clean α-quartz SiO2(0001) with its dangling bonds closed by Si-O-Si linkages, reaction BCl3 → BCl2* + Cl* (dissociative adsorption), 1.44 nm² cell by r2SCAN+rVV10 → zero-point correction to the activation barrier (from the adsorbed state) 0.00 eV, zero-point correction to the transition-state energy (relative to the separated reactants) 0.01 eV, zero-point correction to the adsorption energy before reaction 0.01 eV